First-principles data

- Zn$_{3}$BN$_{3}$ [Pnma]: r²SCAN mass per unit volume 5.07 g cm⁻³, E$_{hull}$ (compound itself excluded from the hull) 61 meV/atom, cohesive energy 3.92 eV atom⁻¹
- Bi4Te5 [P-3m1]: r2SCAN+rVV10 mass per unit volume 7.97 g cm⁻³, E$_{hull}$ (compound itself excluded from the hull) 97 meV/atom, cohesive energy 2.68 eV atom⁻¹, density of states at the Fermi energy 0.54 per eV per atom
- Gd3TiO6 [Ia-3]: r2SCAN+U (remark: the magnetic order is undecided) maximum local magnetic moment 6.85 Bohr magnetons, magnetic polarization J 0.08 T, energy change from FM to the most stable non-FM ordering -6 meV per magnetic atom
- Zn$_{3}$O$_{2}$Se [P2$_{1}$/c]: r2SCAN+rVV10 mass per unit volume 5.71 g cm⁻³, E$_{hull}$ (compound itself excluded from the hull) 61 meV/atom, cohesive energy 3.57 eV atom⁻¹
- MgZn$_{3}$Te$_{4}$ [I-42m]: HSE06 net magnetization 0.0 Bohr magnetons per atom
- NiPd$_{2}$Hg [P4/mmm]: r²SCAN maximum local magnetic moment 1.01 Bohr magnetons, magnetic polarization J 0.00 T, absolute value of the spin polarization at E$_{F}$ 0.00 %, energy change from FM to the most stable non-FM ordering -5 meV per magnetic atom
- YFeO$_{2}$(AsO$_{4}$) [P2$_{1}$/m]: r2SCAN+U+rVV10 maximum local magnetic moment 3.21 Bohr magnetons, magnetic polarization J 0.00 T, energy change from FM to the most stable non-FM ordering -133 meV per magnetic atom
- Hg3As4O12Cl2 [P-1]: r2SCAN+rVV10 calculated energy gap 2.1 eV